Calculations on In2Ga4As3Sb3 [P3m1] with PET-OMat-S+D3(BJ) (machine-learned potential) yield a bulk modulus B<sub>0</sub> of 54 GPa.
Calculations on KZrO3 [C2/m] with MACE-MPA-0 (machine-learned potential) yield a bulk modulus B<sub>0</sub> of 94 GPa.